a mean-field microkinetic model on RPBE//rev-vdW-DF2 (worse than guessing on published processes) run on Ru(dmbd)(CO)₃/purge/O₂/purge/NH₃/purge sequence for thermal ALD of Ru on Ru(0001), doses: 10 Pa for 2 s then 100 Pa for 10 s then 100 Pa for 10 s, with 5 s purges, dmbd: 2,3-dimethylbutadiene (remark: this model missed its lab check; the model has no sink for the precursor's carbon, so any that stays limits growth; no growth of Ru, with solid C favoured; that may be false, as this functional puts deposition too far uphill) finished: net Ru growth per cycle (100 °C) = 0.00 atoms/nm²